DFT results

## YAg$_2$Zn$_2$V$_3$O$_{12}$ (I4$_1$/acd, tetragonal), (100)-oriented surface
DFT-r2SCAN results
remark: may be polar
surface energy per unit area: 0.84 J/m^2

## TlPbMn$_2$SeBr$_5$ (P2$_1$/m, monoclinic)
r2SCAN+U+rVV10 results
largest site-resolved magnetic moment: 4.50 μ_B